Q: What does RPBE on r2SCAN geometries give for a Rh-on-C substitution (RhC) in tantalum aluminum carbide Ta$_2$AlC (P6$_3$/mmc, no. 194) (remark: not checked against measurements; the whole cell distorts, so it may depend on the cell's size)?
A: The solution energy of Rh relative to bulk Rh and diamond is 5.51 eV.

Task: estimate the PBEsol on r2SCAN geometries result for a Si-on-C substitution (SiC) in molybdenum monocarbide (MoC) (P$\bar{6}$m2, no. 187) (remark: not checked against measurements).
Answer: solution energy of Si relative to bulk Si and diamond 2.73 eV

Q: What does optB86b-vdW on r2SCAN geometries give for Pt on Ta's site in Ta4N5 (I4/m) (remark: not checked against measurements)?
A: The heat of solution of platinum (references: bulk Pt and bulk Ta) is 5.54 eV.

Task: estimate the RPBE on r2SCAN geometries result for Mn on Si's site in Ni3Si (Pm-3m) (rich limits set by the pure elements or spontaneous vacancies, ignoring other compounds) (remark: not checked against measurements).
Answer: Mn impurity formation energy in the Ni-rich limit, referenced to bulk Mn -0.10 eV and Mn impurity formation energy in the Si-rich limit, referenced to bulk Mn 1.60 eV